Computed values

Compound  Space group  System  Functional  Remark  Result
NbSnS2Se2  P-3m1  -  PBEsol+DMFT  -  largest persistent d-electron local moment in the paramagnet 0.241 μ_B; maximum equal-time d-shell moment 1.721 μ_B; quasiparticle mass enhancement 1.177
Ba4N2HI  R-3m  under uniaxial strain of +1.5% in the [0001] direction  DFT (LDA)  -  computed smallest valence-to-conduction band gap at the same k-point 1.176 eV
FeB-type hafnium monosilicide  -  +1.5% (100) biaxial strain  HSE12s  -  DOS near EF (about ±0.2 eV) 0.184 states/eV per atom; strain-induced change in total energy 7.071 meV per atom; average in-plane stress (tensile positive) 4.322 GPa
SnAlIr4Sr4Si2  I4mm  -  LAK  -  cell volume per atom 24.2 Å³/atom
barium metaniobate  C2/m  -  mBJ  -  average electron effective mass 1.21 m₀
HfFeIrIn  F-43m  +1.2% biaxial strain in the (110) plane  DFT (r2SCAN)  -  ρ_calc 13.88 g/cc; mean nearest-neighbour distance 2.740 angstrom; shortest bond length from Fe to its first coordination sphere 2.738 angstrom; maximum distance from Fe to its first-shell neighbors 2.784 angstrom; strain component in the direction normal to (110) -0.838 %
SnTi2S5Se  P3m1  -  HSE12s+SOC  -  computed band-gap energy 0.27 eV
GaMnGe  P4/nmm  -3.6% (100) biaxial strain, out-of-plane dimension fixed  PET-OMat-S (machine-learned potential)  without LO-TO splitting  highest-frequency Γ mode without LO–TO splitting 302 cm^-1
Y2ZnAl3  P63/mmc  -  PET-OMAD-S (machine-learned potential)  -  enthalpy of formation -0.49 eV/atom
ScRbS2O8  P-3m1  -  SevenNet-0 (machine-learned potential)  -  frequency of the lowest Γ-point optical mode (negative values denote imaginary frequencies) -51.12 cm^-1
InTi3N  Pm-3m  -2% (001) biaxial strain  vdW-DF3-opt1  without LO-TO splitting  highest-frequency Γ mode without LO–TO splitting 650 cm^-1
NaHClBr  Cm  -0.75% (100) biaxial strain  DFT (PBEsol)  -  static dielectric constant ε0 7.6
Al2NiMo  P4mm  -  PET-OMat-S (machine-learned potential)  -  enthalpy of formation -0.17 eV/atom
CoPS4  C2/m  -  DFT (LDA)  doubtful: it includes the strain energy of another functional's geometry  enthalpy of formation -0.53 eV/atom
AsP  P-3m1  at 6 GPa  r2SCAN+D3(BJ)  -  DOS near EF (about ±0.2 eV) 0.150 states/eV per atom; average Fermi velocity 8.769 10⁵ m/s
zinc metagermanate  C2/m  -  DFT (PBEsol)  without LO-TO splitting  highest-frequency Γ mode without LO–TO splitting 761 cm^-1